Simulation summary

When an O atom (bonded to 2 In, 1 Ga and 1 Zn; 3.44 Å from the defect) at interstitial H (charge +1; as a hydroxyl; nearest metals Ga at 2.3 Å, Zn at 2.6 Å, In at 2.8 Å, In at 2.9 Å and In at 3.0 Å) in amorphous InGaZnO4 is calculated with r²SCAN (remark: such values missed their lab check; a learned potential made the glass; includes a lasting rearrangement of the glass; the sign means little, as η is near 1), the electric quadrupole coupling constant C_Q of the O-17 nucleus is 3.14 MHz and the asymmetry parameter of the nuclear quadrupole interaction is 0.91.